layered hexagonal GaN co-doped with 4.17 cat% Sr and 4.17 cat% Sn, held flat (stress-free, one quasi-random Ga44Sr2Sn2N48 cell) was studied in PBEsol (remark: not checked against measurements), where its relative energy (wurtzite phase = 0) equals 431.3 meV per formula unit. Within r2SCAN, layered hexagonal (held flat) Al0.67Sc0.33N with As on 2.08% of the anion sites (stress-free, one quasi-random Al32Sc16N47As cell) (remark: not checked against measurements) is found to have a relative energy (wurtzite phase = 0) of 136.2 meV per formula unit. Within r2SCAN, B1-phase ZnO with Ga occupying 8.33% of the cation sites and 4.17% of the cation sites vacant for charge compensation (stress-free, one quasi-random Zn42Ga4O48 cell) (remark: the same calculation in r2SCAN+rVV10 missed its lab check) is found to have a relative energy (wurtzite phase = 0) of 154.5 meV per formula unit. Within HSE06 on r²SCAN+rVV10 geometries, rocksalt-structured GaN with 4.17% of its cation sites taken by Li and 4.17% by P (stress-free, one quasi-random Ga44Li2P2N48 cell) (remark: the same calculation in r2SCAN+rVV10 missed its lab check) is found to have a relative energy (wurtzite phase = 0) of 877.7 meV per formula unit. Within r²SCAN+rVV10, layered hexagonal (held flat) Zn0.67Mg0.33O with uncompensated vacancies on 4.17% of the O sites (stress-free, one quasi-random Zn32Mg16O46 cell) (remark: not checked against measurements) is found to have a relative energy (wurtzite phase = 0) of 55.3 meV per formula unit. Within LDA, zinc blende AlN with Mg on 6.25% of the cation sites and Mo on 2.08% of the cation sites (stress-free, one quasi-random Al44Mg3MoN48 cell) (remark: not checked against measurements) is found to have a relative energy (wurtzite phase = 0) of 37.6 meV per formula unit. magnesium-doped ZnS, hexagonal BN-like polymorph with planarity enforced, 4.17% cation-site doping (stress-free, one quasi-random Zn46Mg2S48 cell) was studied in HSE06 on r²SCAN+rVV10 geometries (remark: not checked against measurements), where its relative energy (wurtzite phase = 0) equals 323.3 meV per formula unit. rock salt Al0.67Sc0.33N with Si on 4.17% of the cation sites and C on 4.17% of the anion sites (stress-free, one quasi-random Al30Sc16Si2C2N46 cell) was studied in r2SCAN (remark: the same calculation in r2SCAN+rVV10 missed its lab check), where its relative energy (wurtzite phase = 0) equals 202.1 meV per formula unit. layered hexagonal phase of Zn₀.₆₇Mg₀.₃₃O with indium on 8.33% of the cation sites and a compensating cation-vacancy concentration of 4.17% of those sites, constrained to stay flat (stress-free, one quasi-random Zn26Mg16In4O48 cell) was studied in r²SCAN+rVV10 (remark: not checked against measurements), where its relative energy (wurtzite phase = 0) equals -9.0 meV per formula unit. layered hexagonal AlN co-doped with 6.25 cat% Mg and 2.08 cat% W, held flat (stress-free, one quasi-random Al44Mg3WN48 cell) was studied in LDA (remark: not checked against measurements), where its relative energy (wurtzite phase = 0) equals 133.8 meV per formula unit. layered hexagonal GaN co-doped with 4.17 cat% Sr and 4.17 cat% Ti, held flat (stress-free, one quasi-random Ga44Sr2Ti2N48 cell) was studied in PBEsol (remark: not checked against measurements), where its relative energy (wurtzite phase = 0) equals 415.1 meV per formula unit. Within r2SCAN, zb-GaN with 18.8% of the cations replaced by Ca and 6.25% of the N sites left vacant for charge compensation (stress-free, one quasi-random Ga39Ca9N45 cell) (remark: not checked against measurements) is found to have a relative energy (wurtzite phase = 0) of 80.9 meV per formula unit. rocksalt-structured AlN with 25% of its cation sites taken by Mg and 25% by Hf (stress-free, one quasi-random Al24Mg12Hf12N48 cell) was studied in LDA (remark: the same calculation in r2SCAN+rVV10 missed its lab check), where its relative energy (wurtzite phase = 0) equals -114.0 meV per formula unit. sphalerite-structure GaN:(Li,Hf) with 4.17 at.% Li and 8.33 at.% Hf relative to all cations (stress-free, one quasi-random Ga42Hf4Li2N48 cell) was studied in LDA (remark: not checked against measurements), where its relative energy (wurtzite phase = 0) equals 45.5 meV per formula unit. zb-ZnO with 8.33% S on the anion sublattice (stress-free, Zn48O44S4 cell) was studied in HSE06 on r²SCAN+rVV10 geometries (remark: not checked against measurements), where its relative energy (wurtzite phase = 0) equals 23.8 meV per formula unit. Within HSE06 on r²SCAN+rVV10 geometries, layered hexagonal (held flat) Al₀.₇₅Sc₀.₂₅N with As on 2.08% of the anion sites (stress-free, one quasi-random Al36Sc12N47As cell) (remark: not checked against measurements) is found to have a relative energy (wurtzite phase = 0) of 162.6 meV per formula unit. layered hexagonal (held flat) AlN with Be on 16.7% of the cation sites and Zr on 16.7% of the cation sites (stress-free, one quasi-random Al32Be8Zr8N48 cell) was studied in LDA (remark: not checked against measurements), where its relative energy (wurtzite phase = 0) equals 135.8 meV per formula unit. layered hexagonal Al₀.₆₇Sc₀.₃₃N co-doped with 8.33 cat% Zn and 8.33 cat% Si, held flat (stress-free, one quasi-random Al24Sc16Si4Zn4N48 cell) was studied in r²SCAN+rVV10 (remark: not checked against measurements), where its relative energy (wurtzite phase = 0) equals 114.6 meV per formula unit. Within r²SCAN+rVV10, rocksalt-structured AlN with 4.17% of its cation sites taken by Zn and 4.17% by Ge (stress-free, one quasi-random Al44Zn2Ge2N48 cell) (remark: this method missed its lab check) is found to have a relative energy (wurtzite phase = 0) of 367.0 meV per formula unit. zinc-blende Al₀.₇₅Sc₀.₂₅N co-doped with 8.33% Si on the cation sublattice and 8.33% C on the anion sublattice (stress-free, one quasi-random Al32Sc12Si4C4N44 cell) was studied in r²SCAN+rVV10 (remark: not checked against measurements), where its relative energy (wurtzite phase = 0) equals 102.8 meV per formula unit. Within PBEsol, rock salt Al0.75Sc0.25N with Ca on 4.17% of the cation sites and O on 4.17% of the anion sites (stress-free, one quasi-random Al34Sc12Ca2N46O2 cell) (remark: the same calculation in r2SCAN+rVV10 missed its lab check) is found to have a relative energy (wurtzite phase = 0) of 102.8 meV per formula unit. layered hexagonal (held flat) GaN with Li on 16.7% of the cation sites and Nb on 16.7% of the cation sites (stress-free, one quasi-random Ga32Li8Nb8N48 cell) was studied in r²SCAN+rVV10 (remark: not checked against measurements; a structure has almost no gap, so the k-mesh may be too coarse), where its relative energy (wurtzite phase = 0) equals 165.7 meV per formula unit. Within r2SCAN, zinc blende ZnS with Ca on 8.33% of the cation sites (stress-free, one quasi-random Zn44Ca4S48 cell) (remark: not checked against measurements) is found to have a relative energy (wurtzite phase = 0) of -0.7 meV per formula unit. Within r²SCAN+rVV10, layered hexagonal (held flat) BeO with Zn on 8.33% of the cation sites (stress-free, one quasi-random Be44Zn4O48 cell) (remark: not checked against measurements) is found to have a relative energy (wurtzite phase = 0) of 275.2 meV per formula unit. layered hexagonal AlN co-doped with 4.17 cat% Ca and 4.17 cat% Sn, held flat (stress-free, one quasi-random Al44Ca2Sn2N48 cell) was studied in r²SCAN+rVV10 (remark: not checked against measurements), where its relative energy (wurtzite phase = 0) equals 232.8 meV per formula unit. B1-phase Zn₀.₆₇Mg₀.₃₃O with Si occupying 4.17% of the cation sites and 4.17% of the cation sites vacant for charge compensation (stress-free, one quasi-random Zn28Mg16Si2O48 cell) was studied in PBEsol (remark: the same calculation in r2SCAN+rVV10 missed its lab check), where its relative energy (wurtzite phase = 0) equals 26.9 meV per formula unit. rocksalt-structured Al₀.₆₇Sc₀.₃₃N with 2.08% of its cation sites taken by Zn and 2.08% by Hf (stress-free, one quasi-random Al30Sc16HfZnN48 cell) was studied in r²SCAN+rVV10 (remark: this method missed its lab check), where its relative energy (wurtzite phase = 0) equals 105.7 meV per formula unit. layered hexagonal (held flat) Al0.75Sc0.25N with Ca on 4.17% of the cation sites and Hf on 4.17% of the cation sites (stress-free, one quasi-random Al32Sc12Hf2Ca2N48 cell) was studied in r²SCAN+rVV10 (remark: not checked against measurements), where its relative energy (wurtzite phase = 0) equals 95.9 meV per formula unit. layered hexagonal AlN co-doped with 4.17 cat% Be and 4.17 cat% Sn, held flat (stress-free, one quasi-random Al44Be2Sn2N48 cell) was studied in r²SCAN+rVV10 (remark: not checked against measurements), where its relative energy (wurtzite phase = 0) equals 245.2 meV per formula unit. rocksalt-structured ZnO with 4.17% of its cation sites taken by Li and 4.17% by Al (stress-free, one quasi-random Zn44Li2Al2O48 cell) was studied in r2SCAN (remark: the same calculation in r2SCAN+rVV10 missed its lab check), where its relative energy (wurtzite phase = 0) equals 182.8 meV per formula unit. layered hexagonal Al₀.₆₇Sc₀.₃₃N co-doped with 4.17 cat% Zn and 4.17 cat% Hf, held flat (stress-free, one quasi-random Al28Sc16Hf2Zn2N48 cell) was studied in LDA (remark: not checked against measurements), where its relative energy (wurtzite phase = 0) equals 16.4 meV per formula unit. Within r²SCAN+rVV10, layered hexagonal (held flat) ZnO with Al on 12.5% of the cation sites and compensating vacancies on 6.25% of the cation sites (stress-free, one quasi-random Zn39Al6O48 cell) (remark: not checked against measurements) is found to have a relative energy (wurtzite phase = 0) of 57.0 meV per formula unit.